{"compound": "BiCuTe2", "space_group": "Pnma, no. 62", "system": "(013) face", "method": "r2SCAN+rVV10", "surface energy per unit area [J m⁻²]": 0.4}
{"compound": "La2O4Zn", "space_group": "Cmce, no. 64", "system": "(110) face", "method": "r2SCAN", "surface energy per unit area [J m⁻²]": 1.0}
{"compound": "As2BeGe", "space_group": "I-42d, no. 122", "system": "(100) face", "method": "r2SCAN", "surface energy per unit area [J m⁻²]": 1.0}
{"compound": "Ge4Hf4Ni", "space_group": "Pnma, no. 62", "system": "(111) face, spin polarization neglected", "method": "PBEsol", "surface energy per unit area [J m⁻²]": 1.7}